Simulation summary

Within r2SCAN+U, tetragonal Ti<sub>6</sub>VTc<sub>3</sub>O<sub>20</sub> (I4<sub>1</sub>md, No. 109) is found to have a cell volume per atom of 10.6 Å3/atom.

tetragonal BiSnGeO<sub>5</sub> (I4<sub>1</sub>, No. 80) was studied in r2SCAN+rVV10, where its cell volume per atom equals 12.4 Å3/atom.

Bi2Co2O5 (Pc) was studied in r2SCAN+U+rVV10, where its cell volume per atom equals 14.2 Å3/atom.

Bi2SiTe5 (P2/m) was studied in r2SCAN+rVV10, where its cell volume per atom equals 34.9 Å3/atom.

hexagonal Hf<sub>2</sub>TeBr<sub>2</sub> (P6<sub>3</sub>/mmc, No. 194) was studied in r²SCAN, where its cell volume per atom equals 25.1 Å3/atom.

monoclinic RuVO<sub>5</sub> (P2/c, No. 13) was studied in r2SCAN+rVV10, where its cell volume per atom equals 10.2 Å3/atom.

Within r²SCAN, LiBaLaTeS2 (Pnma, orthorhombic) is found to have a cell volume per atom of 27.5 Å3/atom.

Within r²SCAN, monoclinic RbCeHgO<sub>3</sub> (C2/m, No. 12) is found to have a cell volume per atom of 20.9 Å3/atom.

Within r2SCAN+rVV10, hexagonal Mo<sub>5</sub>P<sub>3</sub> (P6<sub>3</sub>/m, No. 176) is found to have a cell volume per atom of 14.4 Å3/atom.

rhombohedral Mg<sub>3</sub>B<sub>2</sub>N<sub>4</sub> (R-3m, No. 166) was studied in r²SCAN, where its cell volume per atom equals 13.1 Å3/atom.

Within r2SCAN+rVV10, trigonal Ti<sub>2</sub>Se<sub>5</sub> (P-3m1, No. 164) is found to have a cell volume per atom of 22.4 Å3/atom.

BiSc3Te6 (P2/m) was studied in r2SCAN+rVV10, where its cell volume per atom equals 31.3 Å3/atom.